At the r²SCAN level, K2SnSi3O9·H2O (P212121) shows a hole density-of-states effective mass of 10.94 m₀ and a mh* along the lightest direction of 4.48 m₀.